DFT results

compound, space group, case, functional, remark, result, lab value
Ba4 Bi1 Sb1, I4mm, -, LDA, -, density of states within about 0.2 eV of the Fermi level 0.626 states/eV per atom, -
8H-ZnS, -, +1.2% equibiaxial strain in (0001), TPSS, -, calculated band gap 2.25 eV, "unstrained ZnS (8H, P63mc): band gap = 3.83 eV"
Co2Ni, P-3m1, -, LDA, -, density of states within about 0.2 eV of the Fermi level 0.977 states/eV per atom; mean Fermi velocity 3.216 10⁵ m/s; spin polarisation near the Fermi level -59.14 %; largest spin moment on one atom 1.535 μB, -
In2GeSiO7, Cm, -, PBEsol, doubtful, hole mass (harmonic mean over directions) 2.352 m_e, -
Hf2 O6 Pb1 Sr1, Pmm2, -, PBE, -, calculated smallest direct gap 3.459 eV, -
In1 Ir3, Pm-3m, -, LDA, -, density of states within about 0.2 eV of the Fermi level 1.055 states/eV per atom, -
FeBr3, R-3, -, rVV10, -, calculated band gap 0.41 eV, -
Hf1 O9 Sr3 Ti2, P4/mmm, +2.4% axial strain along [001] at fixed cross-section, PBEsol, -, mean electron effective mass 0.61 m_e, -
Co5 Cu1, P-62m, +1.2% [1-100] uniaxial strain, MEAM (force field), -, "energy relative to the unstrained cell 1.095 meV/atom; uniaxial stress, positive in tension 2.569 GPa", -
Ti2Si3C5, P3m1, -, r²SCAN, -, hole mass (harmonic mean over directions) 1.565 m_e, -
Al4 Cu1 Ti1, Amm2, -0.5% equibiaxial strain in (001), CHGNet 0.3.0 (machine-learned potential), -, volume 15.0 Å³/atom, -
Cd5 Pb1 S3 Se3, Cm, "[100], [010] shear strain component = +0.75%", PBEsol, -, mean distance to the nearest neighbour 2.571 Å; shortest distance from Pb to its first shell of neighbours 2.736 Å; longest distance from Pb to its first shell of neighbours 2.921 Å, -
Gd1 Tl1 Zn1, P6_3/mmc, +1.6% equibiaxial strain in (0001), PBE, -, net magnetic moment 2.47 μB/atom, -
In5GaTe2Se4, -, sheet, HSE06+D3(BJ), -, calculated smallest direct gap 1.964 eV, -
As1 Mg3 P1, Pmm2, +3% equibiaxial strain in (001), PW91, -, calculated band gap 0.99 eV, -
Ag3 Cd1 Sn1 Zn3, Pmm2, +1.6% equibiaxial strain in (100), rev-vdW-DF2, -, calculated band gap 0.00 eV, -
Li1 Na1 Nb2 O6, R3, +2% [0001] uniaxial strain, PBEsol, -, calculated band gap 3.15 eV, -
Ce1 P12 Ru4, Im-3, pressurized to 2 GPa, r²SCAN, -, calculated band gap 0.33 eV, "Ce1 P12 Ru4 (filled skutterudite, Im-3) at ambient pressure: band gap = 0.09 eV (resistivity)"
C4 Ge2 Si5 Sn1, P3m1, +2.4% [1-100] uniaxial strain, PBE, doubtful, energy relative to the unstrained cell 3.784 meV/atom, -
Ge1 O8 Si3, P3, -0.5% equibiaxial strain in (0001), r²SCAN, -, mean electron effective mass 0.60 m_e, -
S1 Te4 Zn5, R3m, -, PBEsol, -, formation energy -0.34 eV/atom, -
Al4 Ni3 Pt1, R3, -, PW91, doubtful, density of states within about 0.2 eV of the Fermi level 0.258 states/eV per atom, -
Mo1 S2 Se2 W1, Pm, -1.5% equibiaxial strain in (001), GFN1-xTB (tight binding), doubtful: it relaxed to a cell whose proportions differ from the given one's by over 8%, mean electron effective mass 0.73 m_e, -
InGaAl2O6, Cm, +1.5% biaxial strain in the (010) plane, MACE-MPA-0 (machine-learned potential), -, volume 11.4 Å³/atom, -
N3 Sc2 Y1, P-3m1, -, r²SCAN, -, mean electron effective mass 0.23 m_e, -
ZrNCl, R-3m, at 4.5 GPa, PBE+D3(BJ), -, change in volume -6.805 %, -
Pt2CoIrSi4, Pm, -, r²SCAN, -, density of states within about 0.2 eV of the Fermi level 0.170 states/eV per atom, -
SnSi3Ge4, Pmm2, -3% biaxial strain in the (001) plane, GFN1-xTB (tight binding), -, "energy relative to the unstrained cell 14.55 meV/atom; mean in-plane stress, positive in tension -3.293 GPa", -
As2 Ga2 In1 P1, P3m1, -, LDA, -, bulk modulus 71 GPa, -
Bi1 Sb1 Te3, R3m, -, vdW-DF-C09, -, lowest optical phonon at the zone centre (negative if imaginary) 43.64 cm⁻¹, -
C1 Ge1 Sn2, P6_3mc, -, PBEsol, -, calculated band gap 0.00 eV, -
La2 O6 Sc1 Y1, Amm2, pressurized to 5 GPa, r²SCAN, -, calculated band gap 3.88 eV, -